First-principles data

Formula, Symmetry, Theory, Result
orthorhombic GeSeS, Pmm2, r2SCAN+rVV10, DOS effective mass m*_DOS (holes) 2.4 m₀; effective density of states in the valence band at 300 K 9.1e+19 cm^-3; E(VB) − E(VB−1) 1.77 eV
orthorhombic C12H12NaO12Sm, C2221, r2SCAN+rVV10, DOS effective mass m*_DOS (holes) 5.5 m₀; effective density of states in the valence band at 300 K 3.2e+20 cm^-3; E(VB) − E(VB−1) 0.24 eV
AlSe, C2/m, r2SCAN+rVV10, DOS effective mass m*_DOS (holes) 2.0 m₀; effective density of states in the valence band at 300 K 7.2e+19 cm^-3; E(VB) − E(VB−1) 0.40 eV
monoclinic PdSO3 (palladium sulfite), C2/m, r2SCAN+rVV10, DOS effective mass m*_DOS (holes) 6.2 m₀; effective density of states in the valence band at 300 K 3.9e+20 cm^-3; E(VB) − E(VB−1) 0.64 eV
monoclinic RhTeCl, C2/m, r2SCAN+rVV10, DOS effective mass m*_DOS (holes) 2.8 m₀; effective density of states in the valence band at 300 K 1.2e+20 cm^-3; E(VB) − E(VB−1) 0.47 eV
orthorhombic Fe3Sb2O4Br4, Cmce, r2SCAN+U+rVV10, DOS effective mass m*_DOS (holes) 18 m₀; effective density of states in the valence band at 300 K 1.9e+21 cm^-3; energy separation to the next valence band of the same spin 0.02 eV
monoclinic As2O3 (arsenic trioxide), P21, r2SCAN+rVV10, DOS effective mass m*_DOS (holes) 2.1 m₀; effective density of states in the valence band at 300 K 7.6e+19 cm^-3; E(VB) − E(VB−1) 0.11 eV
Bi3AsS6, P21/m, r2SCAN+rVV10, DOS effective mass m*_DOS (holes) 3.6 m₀; effective density of states in the valence band at 300 K 1.7e+20 cm^-3; E(VB) − E(VB−1) 0.07 eV
triclinic MnSb2F12, P-1, r2SCAN+U+rVV10, DOS effective mass m*_DOS (holes) 17 m₀; effective density of states in the valence band at 300 K 1.8e+21 cm^-3; energy separation to the next valence band of the same spin 0.00 eV
monoclinic SnHfS4, C2/m, r2SCAN+rVV10, DOS effective mass m*_DOS (holes) 2.5 m₀; effective density of states in the valence band at 300 K 9.8e+19 cm^-3; E(VB) − E(VB−1) 0.13 eV
NbS2Br2, P-1, r2SCAN+rVV10, DOS effective mass m*_DOS (holes) 5.0 m₀; effective density of states in the valence band at 300 K 2.8e+20 cm^-3; E(VB) − E(VB−1) 0.74 eV
monoclinic Sb4O5Br2, P21/c, r2SCAN, DOS effective mass m*_DOS (holes) 0.69 m₀; effective density of states in the valence band at 300 K 1.4e+19 cm^-3; E(VB) − E(VB−1) 0.31 eV
YbGeBr4, P2/m, r2SCAN+rVV10, DOS effective mass m*_DOS (holes) 30 m₀; effective density of states in the valence band at 300 K 4.2e+21 cm^-3; E(VB) − E(VB−1) 0.00 eV
monoclinic Hf3TeCl7, Cm, r2SCAN+rVV10, DOS effective mass m*_DOS (holes) 7.2 m₀; effective density of states in the valence band at 300 K 4.8e+20 cm^-3; energy separation to the next valence band of the same spin 0.03 eV
triclinic C6H8Ag2N4O6S, P-1, r2SCAN+rVV10, DOS effective mass m*_DOS (holes) 9.2 m₀; effective density of states in the valence band at 300 K 7e+20 cm^-3; E(VB) − E(VB−1) 0.05 eV
Sr(SeH)Br, C2/m, r2SCAN+rVV10, DOS effective mass m*_DOS (holes) 7.8 m₀; effective density of states in the valence band at 300 K 5.5e+20 cm^-3; E(VB) − E(VB−1) 0.37 eV
orthorhombic Os2PbO2Cl6, Immm, r2SCAN+rVV10, DOS effective mass m*_DOS (holes) 6.3 m₀; effective density of states in the valence band at 300 K 4e+20 cm^-3; energy separation to the next valence band of the same spin 0.00 eV
triclinic In2SiS3, P-1, r2SCAN+rVV10, DOS effective mass m*_DOS (holes) 1.4 m₀; effective density of states in the valence band at 300 K 4.3e+19 cm^-3; E(VB) − E(VB−1) 0.39 eV
orthorhombic SiTe (silicon monotelluride), Cmc21, r2SCAN+rVV10, DOS effective mass m*_DOS (holes) 3.5 m₀; effective density of states in the valence band at 300 K 1.6e+20 cm^-3; E(VB) − E(VB−1) 0.26 eV
monoclinic CoTl2Cl2F2, C2/m, r2SCAN+U+rVV10, DOS effective mass m*_DOS (holes) 3.0 m₀; effective density of states in the valence band at 300 K 1.3e+20 cm^-3; energy separation to the next valence band of the same spin 0.16 eV
monoclinic SnTiCl6, C2/m, r2SCAN+rVV10, DOS effective mass m*_DOS (holes) 1.6 m₀; effective density of states in the valence band at 300 K 4.9e+19 cm^-3; E(VB) − E(VB−1) 1.36 eV
monoclinic TiCrBr6, C2/c, r2SCAN+U+rVV10, DOS effective mass m*_DOS (holes) 7.4 m₀; effective density of states in the valence band at 300 K 5e+20 cm^-3; energy separation to the next valence band of the same spin 0.00 eV
orthorhombic CH5MnO4P, Pnma, r2SCAN+rVV10, DOS effective mass m*_DOS (holes) 14 m₀; effective density of states in the valence band at 300 K 1.3e+21 cm^-3; energy separation to the next valence band of the same spin 0.00 eV
TlIrCl6, C2, r2SCAN+rVV10, DOS effective mass m*_DOS (holes) 4.6 m₀; effective density of states in the valence band at 300 K 2.5e+20 cm^-3; E(VB) − E(VB−1) 0.17 eV